DFT results

PbSi3CGe3 (R3m, no. 160) | PET-OMat-S (machine-learned potential) (remark: without LO-TO splitting) | highest Γ-point phonon frequency: 558 cm⁻¹
CuBiSbCl (P3m1, no. 156) | PET-MAD-S 1.6+D3(BJ) (machine-learned potential) (remark: without LO-TO splitting) | highest Γ-point phonon frequency: 199 cm⁻¹